When BaCrF6 [R-3m] (+1% biaxial strain in the (0001) plane, other dimensions held) is calculated with r2SCAN (remark: doubtful: the run may have ended in a false, metastable or unconverged electronic or spin state), the lowest optical phonon at the zone centre (negative if imaginary) is -630.7 cm⁻¹. When ilmenite cadmium metastannate ((10-10) plane strained biaxially by -2.4%) is calculated with r2SCAN, the lowest optical phonon at the zone centre (negative if imaginary) is 112.8 cm⁻¹, the mean electronic relative permittivity is 4.309 and the long-wavelength refractive index (mean over directions) is 2.076. When the sodium potassium titanium sulfide NaK3TiS4 [P-43m] is calculated with r2SCAN, the lowest optical phonon at the zone centre (negative if imaginary) is -70.45 cm⁻¹, the mean electronic relative permittivity is 2.466, the long-wavelength refractive index (mean over directions) is 1.571 and the birefringence (extraordinary less ordinary index) is 0.000. We ran r2SCAN on barium orthovanadate [R-3m] (at p = 12 GPa) and found that its lowest optical phonon at the zone centre (negative if imaginary) is 61.53 cm⁻¹, its mean electronic relative permittivity is 3.957, its long-wavelength refractive index (mean over directions) is 1.989 and its birefringence (extraordinary less ordinary index) is 0.015. When antiperovskite La3AlC is calculated with HSE06, the lowest optical phonon at the zone centre (negative if imaginary) is -305.8 cm⁻¹. We ran r²SCAN+D3(BJ) on GeSiC2 [P-6m2] (uniaxially strained by -0.5% along [11-20]) and found that its lowest optical phonon at the zone centre (negative if imaginary) is 31.82 cm⁻¹. We ran PBEsol on the zinc mercury telluride ZnHg4Te5 [R3m] and found that its lowest optical phonon at the zone centre (negative if imaginary) is 17.33 cm⁻¹, its mean lattice thermal conductivity at 300 K is 1.527 W/(m K), its lattice thermal conductivity across the c axis at 300 K is 1.663 W/(m K) and its mean lattice thermal conductivity at 300 K with a single isotope of each element is 1.534 W/(m K). When InGa3P3As [Amm2] (+1% [001] uniaxial strain, lateral dimensions fixed) is calculated with GFN1-xTB (tight binding), the lowest optical phonon at the zone centre (negative if imaginary) is 50.30 cm⁻¹. We ran r²SCAN+D3(BJ) on tellurium disulfide [C2] (shear strain of +2.25% between the [001] and [010] directions) (remark: doubtful: it relaxed to a cell whose proportions differ from the given one's by over 8%) and found that its lowest optical phonon at the zone centre (negative if imaginary) is 127.6 cm⁻¹. When vanadium(III) sulfide [R-3c] is calculated with PBEsol, the lowest optical phonon at the zone centre (negative if imaginary) is 139.5 cm⁻¹. When Ca3CdO4 [Pmmm] (-1.5% biaxial strain in the (001) plane) is calculated with r2SCAN, the lowest optical phonon at the zone centre (negative if imaginary) is 110.8 cm⁻¹, the mean electronic relative permittivity is 3.926 and the long-wavelength refractive index (mean over directions) is 1.982. When the indium gallium aluminum arsenide InGa2Al2As5 [I-4m2] is calculated with HSE06, the lowest optical phonon at the zone centre (negative if imaginary) is 55.05 cm⁻¹. We ran PBEsol on the scandium zirconium nitride ScZrN [P-6m2] ((11-20) plane strained biaxially by -1.5%) and found that its lowest optical phonon at the zone centre (negative if imaginary) is 46.74 cm⁻¹. When the magnesium cadmium oxide MgCd4O5 [I4/m] ((100) plane strained biaxially by -1%) is calculated with PBEsol, the lowest optical phonon at the zone centre (negative if imaginary) is 106.7 cm⁻¹. When the barium lead selenide BaPbSe2 [R-3m] is calculated with PBEsol, the lowest optical phonon at the zone centre (negative if imaginary) is 46.80 cm⁻¹, the mean lattice thermal conductivity at 300 K is 1.276 W/(m K), the lattice thermal conductivity across the c axis at 300 K is 1.265 W/(m K), the lattice thermal conductivity along the c axis at 300 K is 1.298 W/(m K) and the mean lattice thermal conductivity at 300 K with a single isotope of each element is 1.280 W/(m K). We ran PET-MAD-S 1.6 (machine-learned potential) on the copper cadmium gallium selenide CuCd2GaSe4 [I-4] and found that its lowest optical phonon at the zone centre (negative if imaginary) is 49.14 cm⁻¹.